Computed values

Calculations on NiKC2 [P4/mmm, tetragonal] with r2SCAN+rVV10 yield a magnetization M of 0.0 μ_B/atom.

With r²SCAN, we obtain for CeLuCo4 [F-43m] a magnetization M of 0.5 μ_B/atom.

Calculations on ZrPoO4 [C2/c, monoclinic] with r²SCAN yield a magnetization M of 0.0 μ_B/atom.

With r²SCAN, we obtain for Y2SiS [I41/amd] a magnetization M of 0.0 μ_B/atom.

With r²SCAN, we obtain for SrMg2Ag2 [I4/mmm] a magnetization M of 0.0 μ_B/atom.

With r²SCAN, we obtain for Ta2CeSr2N6 [I4/mmm, tetragonal] a magnetization M of 0.0 μ_B/atom.

Calculations on Ir2TiMg [Fm-3m, cubic] with LDA yield a magnetization M of 0.0 μ_B/atom.

With r²SCAN, we obtain for Zr2InC MAX phase [P63/mmc] a magnetization M of 0.0 μ_B/atom.

With r²SCAN, we obtain for BaAg6As2 [P4/mmm] a magnetization M of 0.0 μ_B/atom.

With PBE, we obtain for RuNb2H2 [I4/mmm, tetragonal] a magnetization M of 0.0 μ_B/atom.

Calculations on ErRbO2 [R-3m, rhombohedral] with r²SCAN (remark: 4f moments left out) yield a magnetization M of 0.0 μ_B/atom.

Calculations on RuRe2WNb4 [I4/mmm, tetragonal] with r²SCAN yield a magnetization M of 0.0 μ_B/atom.

Calculations on Ni3Si7P10 [Pmm2] with r²SCAN yield a magnetization M of 0.0 μ_B/atom.

With HSE06, we obtain for YAuO2 [P63/mmc] a magnetization M of 0.0 μ_B/atom.

Calculations on ZnH2 [I-42d] with r²SCAN yield a magnetization M of 0.0 μ_B/atom.

Calculations on ZnMgCaN2 [P-3m1, trigonal] with r²SCAN yield a magnetization M of 0.0 μ_B/atom.